First-principles data

Q: What does r2SCAN+U give for SrZnMnF6 (P312)?
A: The magnetic moment at the Mn site is 4.27 μ_B.

Q: What does r2SCAN+U give for Ba3Fe2RuO9 (P-3m1)?
A: The magnetic moment at the Ru site is 1.06 μ_B.

Task: estimate the r²SCAN result for V2RuB2 (P4/mbm).
Answer: magnetic moment at the V site 0.25 μ_B and magnetic moment at the Ru site 0.13 μ_B

Q: What does r2SCAN+U+rVV10 give for NaCaCrCl6 (P-31c)?
A: The magnetic moment at the Cr site is 2.75 μ_B.

Q: What does r²SCAN give for Mg3Ni4Ga (I4/mmm)?
A: The magnetic moment at the Ni site is 0.34 μ_B.

Q: What does r²SCAN give for Sr8CuAg2 (Cm)?
A: The magnetic moment at the Cu site is 0.04 μ_B.

Q: What does r²SCAN give for CuRuO3 (Im-3)?
A: The magnetic moment at the Ru site is 1.02 μ_B and the magnetic moment at the O site is 0.12 μ_B.

Q: What does r2SCAN+U give for CuCoMnO4 (P4_122)?
A: The magnetic moment at the Cu site is -0.14 μ_B, the magnetic moment at the Co site is 0.05 μ_B and the magnetic moment at the Mn site is 2.85 μ_B.

Q: What does r²SCAN give for Y6Ga2Al (P-62m)?
A: The magnetic moment at the Ga site is -0.08 μ_B and the magnetic moment at the Al site is -0.08 μ_B.

Task: estimate the r2SCAN+rVV10 result for Tl3Cr2UTe6 (C2/m).
Answer: magnetic moment at the Cr site 3.42 μ_B and magnetic moment at the U site 2.45 μ_B

Q: What does r2SCAN+U give for Cs2RbCrO4 (C2)?
A: The magnetic moment at the Cr site is 0.78 μ_B.

Task: estimate the r²SCAN result for Ti3VS4 (P2/m).
Answer: magnetic moment at the V site 1.97 μ_B

Q: What does r²SCAN give for Cs2SrIrO6 (Fm-3m)?
A: The magnetic moment at the Ir site is 0.33 μ_B and the magnetic moment at the O site is 0.05 μ_B.

Task: estimate the r²SCAN result for Sc8RuSn2 (Immm).
Answer: magnetic moment at the Ru site -0.14 μ_B and magnetic moment at the Sn site -0.08 μ_B

Task: estimate the r2SCAN+rVV10 result for Ba2CrSe3 (Pnma).
Answer: magnetic moment at the Cr site 3.43 μ_B

Task: estimate the r2SCAN+rVV10 result for Rb3PaNp2Se6 (C2/m).
Answer: magnetic moment at the Pa site 1.28 μ_B and magnetic moment at the Np site 3.82 μ_B